DFT results

Within HSE06, a (1 1 0)-oriented surface of Nb₅Mo₄Ru [P4/mmm, #123] (9.0 Å film) (remark: doubtful: it includes the strain energy of another functional's geometry) is found to have a γ_surf of 2.86 J/m². β-Mn-type Mo₃Al₂C was studied in HSE06, where its E_form equals -0.19 eV/atom. Within PBEsol, a (0 0 1)-oriented surface of β-OsP₄ (18.7 Å film) is found to have an EA of 4.78 eV. An I substitutional on Te in AgCu₂SbTe₄ [I4̄2m, #121] (1 in 20) was studied in HSE06, where its substitution energy equals 0.16 eV. A neutral Ta-site vacancy (site 2 of 2) in Ta₂Nb₂MoSe₁₀ [R3m, #160] (45-atom cell) was studied in HISS, where its N(E) within ~0.4 eV of EF equals 0.449 states/eV per atom. BaCaZnIn [F-43m] was studied in HSE06, where its N(E) within ~0.4 eV of EF equals 0.635 states/eV per atom. Within MS1, a neutral Pt-site vacancy (site 1 of 2) in TaPt₃Se₈ [P3̄m1, #164] (36-atom cell, from the pure elements) (remark: doubtful: it includes the strain energy of another functional's geometry) is found to have a formation enthalpy of 3.66 eV. Within r2SCAN, a Cd substitutional on Ga in Ba₂Au₆ZnGa [R3̄m, #166] (1 in 4) is found to have a substitution energy of 0.90 eV. HfZrCoSi₂ [C2/m, #12] was studied in mBEEF (remark: doubtful: it includes the strain energy of another functional's geometry), where its E_form equals -0.84 eV/atom. A neutral As vacancy (site 2 of 5) in Ga8P3As5 [Cm] (32-atom cell) was studied in r²SCAN+D3(BJ)-ATM, where its computed energy gap between occupied and unoccupied states equals 0.000 eV. Within HISS, a (1 0 0)-oriented surface of Au₆Sn₃Bi [Cmc2₁, #36] (9.3 Å film) is found to have a N(E) within ~0.2 eV of EF of 0.269 states/eV per atom. Within PBEsol, Sn7GeSi6C2 [Pm] is found to have a computed band gap of 0.00 eV. Ti₂CoIn [C2/m, #12] was studied in HSE06 (remark: doubtful: it includes the strain energy of another functional's geometry), where its E_form equals -0.15 eV/atom. A (0 1 0)-oriented surface of CoPdNi₃ [Cm, #8] (3.8 Å film) was studied in r2SCAN, where its N(E) within ~0.2 eV of EF equals 0.826 states/eV per atom, its spin polarisation in the vicinity of the Fermi level equals -67.18 % and its highest spin moment of any atom equals 2.179 μB. Mg₄SnTe₂Se₃ [Cm, #8] was studied in PBEsol, where its volume per atom equals 29.8 Å³ per atom. WRu2Al [Fm-3m] was studied in PET-MAD-S 1.6 (machine-learned potential) (remark: without LO-TO splitting), where its highest Γ-point phonon frequency equals 292 1/cm.